With r²SCAN+rVV10, we obtain for the band of the umbrella of CH3 bonded to Si (3 modes per cell) at the reacting site before the step O-SiMe3* + MoO2Cl2 → O-MoO2Cl* + SiMe3Cl (earlier: SiMe3(NMe2) binds at O-H and loses NMe2 as HNMe2) on (101) surface of α-cristobalite SiO₂ with 4.9 Q³ silanols/nm² (cell area 1.6 nm²) (remark: not checked against measurements) an IR intensity per cell from the dynamic dipole normal to the surface of 19 km/mol.